Crystal  Case  Method  Remark  Result
CaTiO3 (perovskite, 8 f.u. cell, 3 Sn in place of Ti)  one quasi-random cell, stress-free, space group P1, pseudocubic axes a ≤ b ≤ c, single domain at 0 K and fixed strain  PBEsol  the same calculation in r2SCAN+rVV10 missed its lab check; seems to include a switch that may be irreversible; the cell is polar, so this may be a frozen ferroelectric's response; r2SCAN+rVV10 overestimates undoped CaTiO3's permittivity  permittivity between fields of ±1 MV/cm (along b) 133; polarization induced by 1 MV/cm (along b, in the stiffer sense) 8.30 μC/cm²; energy density stored at 1 MV/cm (along b, in the stiffer sense) 3.02 J/cm³; polarization induced by 1 MV/cm (along b, in the softer sense) 15.11 μC/cm²; energy density stored at 1 MV/cm (along b, in the softer sense) 4.96 J/cm³
Ruddlesden-Popper phase Ca3Hf2O7  (001) film at -2% biaxial strain, space group Cmc21, the ideal Ruddlesden-Popper cell's axes a ≤ b, single domain at 0 K and fixed strain  LDA  not checked against measurements  permittivity between fields of ±1 MV/cm (normal to the film) 26.1; polarization induced by 1 MV/cm (normal to the film) 2.22 μC/cm²; energy density stored at 1 MV/cm (normal to the film) 1.10 J/cm³
perovskite-structured SrTiO3  (110) film clamped to the lattice of SrIrO3, space group Cc, pseudocubic axes a ≤ b, single domain at 0 K and fixed strain  LDA  the same calculation in r2SCAN+rVV10 missed its lab check; seems to include a switch that may be irreversible; the cell is polar, so this may be a frozen ferroelectric's response; omits the quantum motion that keeps real SrTiO3 non-polar  permittivity between fields of ±1 MV/cm (normal to the film) 239; polarization induced by 1 MV/cm (normal to the film, in the stiffer sense) 13.96 μC/cm²; energy density stored at 1 MV/cm (normal to the film, in the stiffer sense) 5.39 J/cm³
TiO2:Ga (rutile, 2 Ga_Ti + 1 V_O in 16 f.u.)  lowest arrangement found, stress-free, space group Cm, the ideal rutile cell's axes a ≤ b, single domain at 0 K and fixed strain  PBEsol  the same calculation in r2SCAN+rVV10 missed its lab check; functionals disagree on how polar it is; seems to include a switch that may be irreversible; the cell is polar, so this may be a frozen ferroelectric's response; undoped rutile TiO2 comes out much too soft  permittivity between fields of ±1 MV/cm (along c) 289; polarization induced by 1 MV/cm (along c, in the stiffer sense) 12.11 μC/cm²; energy density stored at 1 MV/cm (along c, in the stiffer sense) 5.24 J/cm³; polarization induced by 1 MV/cm (along c, in the softer sense) 38.88 μC/cm²; energy density stored at 1 MV/cm (along c, in the softer sense) 8.41 J/cm³
rutile TiO2 with 2 Al for Ti and 1 O vacancy in 16 formula units  lowest arrangement found, (001) film clamped to the lattice of RuO2, space group Fmm2, the ideal rutile cell's axes a ≤ b, single domain at 0 K and fixed strain  r2SCAN+rVV10 with PBEsol's Born charges and ε∞  this method missed its lab check; the rutile cell can't hold a distortion that may lower it; functionals disagree on whether it's polar; the cell is polar, so this may be a frozen ferroelectric's response; undoped rutile TiO2 comes out much too soft  permittivity between fields of ±1 MV/cm (normal to the film) 190; polarization induced by 1 MV/cm (normal to the film) 16.72 μC/cm²; energy density stored at 1 MV/cm (normal to the film) 6.79 J/cm³
perovskite BaSnO3  (110) film at +2% biaxial strain, space group Cmmm, pseudocubic axes a ≤ b, single domain at 0 K and fixed strain  r2SCAN+rVV10 with PBEsol's Born charges and ε∞  not checked against measurements  permittivity between fields of ±1 MV/cm (normal to the film) 18.1; polarization induced by 1 MV/cm (normal to the film) 1.51 μC/cm²; energy density stored at 1 MV/cm (normal to the film) 0.76 J/cm³
Sn-doped rutile TiO2 (1 Sn replacing Ti in 8 formula units)  (110) film at +2% biaxial strain, space group Cm, the ideal rutile cell's axes a ≤ b, single domain at 0 K and fixed strain  LDA  the same calculation in r2SCAN+rVV10 missed its lab check; the cell is polar, so this may be a frozen ferroelectric's response; undoped rutile TiO2 comes out much too soft  permittivity between fields of ±1 MV/cm (normal to the film) 84.4; polarization induced by 1 MV/cm (normal to the film) 7.39 μC/cm²; energy density stored at 1 MV/cm (normal to the film) 3.61 J/cm³
TiO2 (anatase)  (001) film at +3% biaxial strain, space group P41212, the ideal anatase cell's axes a ≤ b, single domain at 0 K and fixed strain  LDA  the same calculation in r2SCAN+rVV10 missed its lab check  permittivity between fields of ±1 MV/cm (normal to the film) 28.1; polarization induced by 1 MV/cm (normal to the film) 2.40 μC/cm²; energy density stored at 1 MV/cm (normal to the film) 1.21 J/cm³